DFT results

Crystal  Case  Functional  Remark  Lowest-energy charge state over the entire GaAs bandgap [e]
a Ga dangling bond (backed by two As and one O) with added Cl near the interface of Al2O3 on Ga-terminated GaAs(001)  0.5 Å into the GaAs from interface 2, the lower cation-terminated (001) face of GaAs against Al2O3  r2SCAN  one site in one model; shallow levels aren't counted; a lower structure may be missing  0.00